When orthorhombic Ge$_{4}$Hf$_{2}$Ni$_{4}$Ti (Immm) is calculated with SOGGA11 (remark: doubtful: it includes the strain energy of another functional's geometry), the energy of formation is -0.7 eV per atom.

When triclinic Co$_{2}$Cu$_{6}$Ni$_{3}$Pt$_{5}$ (P1) (P1 order with 41% unlike pairs) is calculated with HSE06 (remark: doubtful: it includes the strain energy of another functional's geometry), the energy of formation is -0.1 eV per atom.

We ran r2SCAN on tetragonal GeWZr (I4/mmm) and found that its energy of formation is -0.5 eV per atom.

When rhombohedral BeTe$_{7}$Zn$_{6}$ (R3) is calculated with r2SCAN-L, the energy of formation is -0.5 eV per atom.